First-principles data

Compound  Symmetry  Method  Result
monoclinic Al4 Ga2 Hf3  C2/m  r2SCAN meta-GGA  Hf 5d orbital occupancy per atom 3.2; mean energy of the filled hafnium 5d states measured from the Fermi level -2.15 eV; Ga 4s orbital occupancy per atom 1.0; mean energy of the filled gallium 4s states measured from the Fermi level -6.96 eV; Ga 4p orbital occupancy per atom 2.3; mean energy of the filled gallium 4p states measured from the Fermi level -3.28 eV
La4CoGa2  P21/m  r2SCAN meta-GGA  V/N 27.6 A^3/atom
trigonal F6 Ir1 Tl2  P-3m1  r2SCAN meta-GGA  Tl 6s orbital occupancy per atom 1.9; thallium 6s band centre (filled states only, valence band top at zero) -2.92 eV; Tl 6p orbital occupancy per atom 0.4; thallium 6p band centre (filled states only, valence band top at zero) -4.67 eV; Ir 5d orbital occupancy per atom 6.5; iridium 5d band centre (filled states only, valence band top at zero) -3.29 eV
CaFeP2O7  P21/c  r2SCAN+U  E<sub>form</sub> -2.67 eV per atom